DFT results

At the ωB97X-D3(BJ) level, the transition state of the gas-phase reaction HN(CH3)2 + Si(OCH3)(OSiH3)3 → CH3OH + Si(OSiH3)3(N(CH3)2) (singlet path, step 1 of 2; second reactant: a molecular model of a methoxy group; surface modeled: silica) shows a magnitude of the imaginary frequency of 125 cm-1 and a total Hirshfeld charge on the first reactant's atoms of 0.46 e.

According to ωB97M-V//ωB97X-D3(BJ), the gas-phase dissociation IrF2(NH2)⁺ → IrF(NH2) + F⁺ (remark: not checked against measurements; a ground state's spin is unsure) has a dissociation energy at 0 K of 12.15 eV.

According to rev-vdW-DF2, Rh(C2H4)2Cp adsorbed on Si-terminated MnP-type RhSi(011) (axes b < a < c) (remark: this method missed its lab check) has a formation energy (against Rh(C2H4)2Cp(g)) of -0.96 eV and a formation energy (against Rh(s), CH4(g) and H2(g)) of 9.43 eV.

At the r²SCAN ΔSCF on r²SCAN+rVV10 geometries level, a Mo atom (bonded to 5 Cl, and to Al of the surface) of intact adsorbed MoCl5 on bare RuAl(110) (coverage 1.00 per nm²) (remark: its lab check passed, but had no case like this; its calibration, in a metal, may not carry over; at best metastable, as a reacted form is lower; about the mean of a spin-split line; may include a change of magnetic state; less sure for a transition metal in a compound) shows a core-level Mo 3d5/2 binding energy (from the Fermi level, calibrated to one measured line) of 228.53 eV.

According to r²SCAN, a Li atom occupying a Cu lattice site in tetragonal intermetallic CuAl2 (No. 140) (remark: not checked against measurements) has a solution energy (against bulk Li and bulk Cu) of 0.70 eV.

At the HSE06 on r²SCAN geometries level, an In atom (bonded to 5 O; 3.08 Å from the defect) at interstitial H (charge -1; as H on metal; nearest metals In at 1.9 Å, In at 2.0 Å, Ga at 2.6 Å, Ga at 3.1 Å and In at 3.1 Å) in amorphous mixed oxide of indium, gallium and zinc in the atomic proportions 2:2:1 (remark: such values missed their lab check, which had only other elements; a learned potential made the glass; usually not the lowest form at this charge) shows a quadrupole coupling C_Q of ¹¹⁵In of 305 MHz.

At the transition-state theory on optB88-vdW//r²SCAN+rVV10 level, tetrakis(tert-butoxo)hafnium adsorbed on a full inhibitor layer of aniline (bound by aniline + OH* → C6H6N* + H2O; 4.2 per nm²) on amorphous HfO2 surface with an OH density of 6.7 nm⁻² (1.19 nm² cell, gas at 10 Pa) (remark: not checked against measurements; crowded by its periodic images; one patch of a glass that a learned potential made; with estimated vibrations) shows a log10 of the equilibrium fractional coverage by the intact molecule, ignoring reactions (250 °C) of -4.2.

According to r²SCAN, an H atom (neighbours In at 1.72 Å (which has 4 O), Zn at 2.15 Å (4 O); nearest O at 2.29 and 2.68 Å) at an O vacancy holding one H (charge -1; as H on metal; the missing O was bonded to 3 In; nearest metals In at 1.6 Å, In at 1.9 Å, In at 2.1 Å, Zn at 3.0 Å and Zn at 3.3 Å) in underdense amorphous InGaZnO4 of density 4.75 g/cm³ (remark: such values missed their lab check, which had only other elements; a learned potential made the glass; it may ionize in a larger cell; metals trap two of the electrons, and in HSE06 such forms are almost never as stable as charge +1) has a quadrupole coupling C_Q of ²H of 0.071 MHz and a field-gradient asymmetry η of 0.03.

At the transition-state theory on rev-vdW-DF2//r²SCAN+rVV10 level, the reaction C2H5O* → C2H4 + OH* at a full inhibitor layer of ethanol (bound by EtOH + OH* → C2H5O* + H2O; 3.4 per nm²) on amorphous SiO2 surface with an OH density of 4.1 nm⁻² (1.45 nm² cell) (remark: r2SCAN+rVV10 missed its lab check on layers' densities and losses; one patch of a glass that a learned potential made; the slab has a lower form; with estimated vibrations) shows a log10 of the net rate per site in s⁻¹, ignoring competing reactions (150 °C) of -14.4, a log10 of the net rate per site in s⁻¹, ignoring competing reactions (250 °C) of -9.2, a log10 of the net rate per site in s⁻¹, ignoring competing reactions (350 °C) of -5.7 and a log10 of the net rate per site in s⁻¹, ignoring competing reactions (450 °C) of -3.1.

At the ωB97X-D3(BJ) level, the reactant complex of the gas-phase reaction Al(CH3CH(CH3)O)(CH3)2 + HOSiH2OSiH2OH → Al(OSiH2OSiH2OH)(CH3CH(CH3)O)(CH3) + CH4 (singlet; path: direct proton transfer from the second OH; second reactant: a molecular model of a pair of neighbouring silanols; surface modeled: silica) shows a Al-C distance (bond that the reaction breaks) of 1.96 Å, a Al-C Mayer bond order (bond that the reaction breaks) of 1.10, a H-O distance (shorter bond that the reaction breaks) of 0.96 Å, a H-O Mayer bond order (shorter bond that the reaction breaks) of 0.94, a H-O distance (longer bond that the reaction breaks) of 0.98 Å and a H-O Mayer bond order (longer bond that the reaction breaks) of 0.89.

At the PBEsol + transition-state theory with r²SCAN vibrations level, Si on Pd's site paired with one Pd vacancy in PdSi (Pnma) (remark: the same calculation in r2SCAN missed its lab check on diffusion in compounds; a lower path may exist) shows a log10 of the defect's own diffusion coefficient in cm²/s at 300 °C (along b) of -15.9.

At the r²SCAN ΔSCF on HSE06 geometries level, a Zr atom (bonded to 8 O at 2.05 to 2.48 Å; 2.1 Å into the amorphous Hf0.5Zr0.5O2 from the interface) in a stack of amorphous Hf0.5Zr0.5O2 on amorphous SiO2 (remark: atoms' shifts narrowly missed their lab check; one small model of the interface) shows a core-level Zr 3d binding-energy shift (relative to the mean line inside the amorphous Hf0.5Zr0.5O2) of 0.38 eV.

At the GGA-PBEsol level, a 5-atom ruthenium cluster supported on monolayer HfS2 in the 1T phase (unreacted with the surface) (remark: the same calculation in r2SCAN+rVV10 missed its lab check; a larger cell may hold a lower, longer shape; rests on an intact structure that is metastable against reacting with the surface) shows an energy of the heaped or upright form less the flat-lying form of 2.06 eV.

At the ωB97M-V//r²SCAN+rVV10 level, Ta(NtBu)(NEt2)3 adsorbed on hydroxylated monoclinic ZrO2(-111), with 4.5 bridging OH per nm² (coverage 0.56 per nm², intact) (remark: not checked against measurements) shows an adsorption energy (negative if bound) of -1.67 eV.

At the ωB97M-V with measured sublimation enthalpies level, the reaction Ir(MeCp)(chd)(g) + 3/16 chd(g) → Ir(s) + cyclo[C(CH2)CHCHCHCH](g) + C6H6(g) + 9/8 CH4(g) (chd: 1,3-cyclohexadiene) (remark: this method missed its lab check) shows a reaction enthalpy at 298 K of -0.24 eV.

At the ωB97M-V//ωB97X-D3(BJ) level, the gas-phase ion-pair formation e⁻ + RuHF3 → RuHF2⁺ + F⁻ + e⁻ (remark: not checked against measurements; a ground state's spin is unsure) shows a thermochemical threshold energy at 0 K of 10.43 eV.

According to ωB97M-V//ωB97X-D3(BJ), the gas-phase dissociative electron attachment e⁻ + Ir(MeCp)(CO) → Ir(MeCp)⁻ + CO (remark: not checked against measurements; a ground state's spin is unsure) has a thermochemical threshold energy at 0 K of 1.75 eV.

According to B2GP-PLYP-D3(BJ)//ωB97X-D3(BJ), the gas-phase dissociative electron attachment e⁻ + ZnPh2 → ZnPh⁻ + Ph (remark: not checked against measurements) has a thermochemical threshold energy at 0 K of 2.48 eV.

According to RPBE//rev-vdW-DF2, AlCl adsorbed on Al-terminated Al3Ta(110) (remark: the same calculation in rev-vdW-DF2 missed its lab check on binding energies; some starts fell apart, so it may be short-lived) has a harmonic free energy of adsorption at 10 Pa (200 °C) of 0.02 eV, a harmonic free energy of adsorption at 10 Pa (300 °C) of 0.25 eV and a harmonic free energy of adsorption at 10 Pa (400 °C) of 0.48 eV.

At the harmonic transition-state theory on optB88-vdW//rev-vdW-DF2 level, the reaction H2* → 2 H* on Ru(0001) precovered with 1.9 dmbd per nm² (1.59 nm² cell, dmbd: 2,3-dimethylbutadiene) (remark: the same calculation in rev-vdW-DF2 missed its lab check on clean surfaces' barriers) shows a log10 of the backward rate constant in s⁻¹ (300 °C, per site at unit coverages) of 7.9 and a log10 of the reaction probability per collision from the gas (300 °C, if the layer doesn't block it) of 0.0.

At the LAK on r²SCAN geometries level, a Zn atom (neighbours O at 1.91, 1.97, 2.03, 2.09 and 2.47 Å; nearest metal In at 2.91 Å; 4.85 Å from the defect) at an O vacancy (charge +1; the missing O was bonded to 2 In and 1 Ga; nearest metals In at 1.7 Å, Ga at 1.8 Å, In at 2.5 Å, Ga at 2.9 Å and Zn at 3.0 Å) in amorphous mixed oxide of indium, gallium and zinc in the atomic proportions 2:3:1 (remark: a learned potential made the glass; this form is never the stable one in HSE06) shows a net s spin on the atom (in its PAW sphere) of 0.004 electrons, a net p spin on the atom (in its PAW sphere) of 0.004 electrons and a net d spin on the atom (in its PAW sphere) of 0.002 electrons.

According to RPBE//rev-vdW-DF2, the reaction Ir(EtCp)(cod)* → Ir(cyclo[CH2CH2CHCHCH2CHCHCH])(EtCp)* + H* on Al/Ir-terminated IrAl(110) (cod: 1,5-cyclooctadiene) (remark: this method puts whole depositions too far uphill) has a reaction energy (each species adsorbed separately) of 0.05 eV.

According to B3LYP-D4/C-PCM with no outer waters, [NbO(NO3)(OH)2(H2O)2] in water (distorted octahedral, singlet, ligand bound by 1 O; ligand, in any protonation state: nitrate) has a O-H bond length of the most positive H of 0.972 Å, a zero-point energy of 246.3 kJ/mol and a coordination number of Nb of 6.

At the r²SCAN level, monoclinic (P21/c) Hf0.5Zr0.5O2 with Si on 3.12% of the cation sites and uncompensated vacancies on 3.12% of the O sites (stress-free, one quasi-random Zr16Hf15SiO62 cell) (remark: not checked against measurements) shows a shortest edge of the pseudocubic cell of 5.143 Å, a middle edge of the pseudocubic cell of 5.194 Å and a longest edge of the pseudocubic cell of 5.311 Å.

According to scalar-relativistic r²SCAN, an isolated pair of neutral Na and Ar atoms (lowest electronic state found) has a highest occupied orbital energy (0.9 Å apart) of -2.80 eV, a highest occupied orbital energy (1 Å apart) of -2.77 eV, a highest occupied orbital energy (1.1 Å apart) of -2.81 eV, a highest occupied orbital energy (1.2 Å apart) of -2.84 eV, a highest occupied orbital energy (1.3 Å apart) of -2.82 eV and a highest occupied orbital energy (1.4 Å apart) of -2.77 eV.

At the rev-vdW-DF2 on r²SCAN+rVV10 geometries level, the reaction Se-Se + HF → Se-F + H-Se of one molecule with one Se-Se bond in amorphous GeSe2 (lowest found in a search over such bonds) (remark: the same calculation in r2SCAN+rVV10 missed its lab check on reaction energies; a learned potential made the glass) shows a reaction energy (from the free gas and the empty glass, negative if favourable) of 0.71 eV.

According to optB88-vdW//rev-vdW-DF2, Al(CH3)2* + RhCl3* → Al(CH3)2Cl* + RhCl2* on Rh(111) (remark: the same calculation in rev-vdW-DF2 missed its lab check; close to its periodic image, so may depend on the cell's size; only an estimate, as no saddle converged) has an activation barrier from the separately adsorbed reactants of 0.02 eV.

At the r²SCAN on HSE06 geometries level, a N–H defect pair (N_O–H_i) in hafnon (HfSiO4) (charge -1, spin 1/2, about C1 symmetry, nucleus: Hf with 8 O at 2.18 to 2.31 Å, with the most spin) (remark: this charge is never the stable one) shows a net spin on the atom (in its Voronoi cell) of 0.522 electrons.

According to DFT-LDA, lutetium-doped wurtzite Al0.75Sc0.25N (8.33% of cation sites) (stress-free, one quasi-random Al32Sc12Lu4N48 cell, uniform polarization reversal through the layered hexagonal structure) (remark: the same calculation in r2SCAN+rVV10 missed its lab check; real films switch at far lower fields) has an intrinsic coercive field from the path's steepest slope (forward) of 11.3 MV/cm and an intrinsic coercive field from the path's steepest slope (backward) of 10.0 MV/cm.

According to scalar-relativistic Hartree-Fock, a neutral Mg atom interacting with a neutral Sb atom in vacuum (lowest electronic state found, relative to the separate atoms) (remark: not checked against measurements) has an interaction energy (1.2 Å apart) of 48.51 eV, an interaction energy (1.3 Å apart) of 34.09 eV, an interaction energy (1.4 Å apart) of 24.59 eV, an interaction energy (1.5 Å apart) of 18.09 eV, an interaction energy (1.6 Å apart) of 13.32 eV and an interaction energy (1.8 Å apart) of 7.054 eV.

According to r²SCAN-D4//ωB97X-D3(BJ), the gas-phase dissociative ionization e⁻ + BH3(py) → BH2(py)⁺ + H + 2 e⁻ (py: pyridine) (remark: not checked against measurements) has a thermochemical threshold energy at 0 K of 9.08 eV.

According to HSE06 (partly with r²SCAN force constants) + T-matrix, P in an interstitial position in zinc-blende GaAs (charge +1) (remark: not checked against measurements; the defect's scattering is probably a little low; a weak resonance can come from the cell's size; from a small supercell, whose images affect the defect strongly) has a resonant phonon-scattering frequency of 1.3 THz.